DFT results

crystal & case & functional & remark & net spin on the atom (in its Voronoi cell) [electrons] \\
\hline
ferroelectric orthorhombic HfO2 & (Si_{Hf} + N_{O}) complex, charge 0, spin 1/2, on the O site with 3 Hf at a mean 2.10 Å, about C1 symmetry, nucleus: Hf with 6 O at 2.11 to 2.29 Å and 1 N at 2.29 Å, 2.29 Å from the atom with the most spin & r²SCAN on HSE06 geometries & this charge is never the stable one; the electron may be partly the host's own & -0.009 \\